Simulation summary

Crystal	System	Theory	Remark	Result
aminated monoclinic HfO2(001), with 3.8 bridging NH2 and 3.8 bridging OH per nm²	C atom (bonded to 3 H and C; one of 2 alike) of intact adsorbed iPrOH, coverage 0.95 per nm²	r2SCAN on r2SCAN+rVV10 geometries	the surface is metastable, as it has a lower form	Bader atomic charge q(C) in the electronic ground state 0.00 e; Bader charge on C in the core-hole state, including the charge of the hole -1.13 e; extra electrons in the adsorbate's Bader volumes with the core hole relative to the ground state (overestimate of charge transfer) 0.09
clean AlN(10-10)	C atom (in C10H24N3W; bonded to N and 3 C; one of 2 alike) of reacted W(NtBu)2(NMe2)2 (split into C10H24N3W (on Al and N) and C2H6N (on Al)), adsorbed at a surface density of 0.59 × 10¹⁴ per cm²	r2SCAN on r2SCAN+rVV10 geometries	other products may be lower	Bader atomic charge q(C) in the electronic ground state 0.42 e; Bader charge on C in the core-hole state, including the charge of the hole -0.67 e; extra electrons in the adsorbate's Bader volumes with the core hole relative to the ground state (overestimate of charge transfer) 0.22; initial-state C 1s CLS range over like atoms (max − min) 0.23 eV
hydroxylated m-ZrO2(-111) at a bridging OH coverage of 4.5 nm⁻²	C atom (bonded to H and 2 C; one of 4 alike) of intact adsorbed MgCp2, adsorbed at a surface density of 0.75 × 10¹⁴ per cm²	r2SCAN on r2SCAN+rVV10 geometries	partly dissociated, with a bond stretched by over 18%; a bond of the surface opens	Bader atomic charge q(C) in the electronic ground state 0.00 e; Bader charge on C in the core-hole state, including the charge of the hole -1.23 e; extra electrons in the adsorbate's Bader volumes with the core hole relative to the ground state (overestimate of charge transfer) 0.15; initial-state C 1s CLS range over like atoms (max − min) 0.21 eV
H/Ru(0001) (1 ML, fcc hollow)	C atom (in a molecule with no bond to the surface; bonded to 3 H and In; one of 3 alike) of intact adsorbed InMe3, adsorbed at a surface density of 0.99 × 10¹⁴ per cm²	r2SCAN on r2SCAN+rVV10 geometries	-	Bader atomic charge q(C) in the electronic ground state -0.41 e; Bader charge on C in the core-hole state, including the charge of the hole -1.20 e; extra electrons in the adsorbate's Bader volumes with the core hole relative to the ground state (overestimate of charge transfer) 0.28